DFT (PBEsol) predicts that Ir3Si4 (C2/m) has a V/N of 15 Å³/atom.